Simulation summary

At the level of a mean-field microkinetic model on optB88-vdW//rev-vdW-DF2 (worse than guessing on published processes), thermal ALD of Rh on Rh(211) using sequential pulses of Rh(EtCp)(COD), O2 and H2 (doses: 10 Pa for 2 s then 100 Pa for 10 s then 100 Pa for 10 s, with 5 s purges, cod: 1,5-cyclooctadiene) (remark: this model missed its lab check; every site acts as a step edge in the model; the precursor already loosens a ligand as it lands; the model has no sink for the precursor's carbon, so any that stays limits growth; saturation is unsure, as dense layers rebuild the surface) shows a lower limit of the ALD temperature window (scanned from 50 to 400 °C) of 200 °C. According to a mean-field microkinetic model on RPBE//rev-vdW-DF2 (worse than guessing on published processes), thermal MoCl4/SiH4/H2 ALD of MoSi2 on tetragonal MoSi2(110) with Mo/Si termination (doses: 10 Pa for 2 s then 100 Pa for 10 s then 100 Pa for 10 s, with 5 s purges) (remark: this model missed its lab check; a dose's limit may be the assumed depth at some temperatures) has a lower limit of the ALD temperature window (scanned from 50 to 400 °C) of 150 °C and a maximum ALD window temperature in a 50–400 °C scan of 400 °C.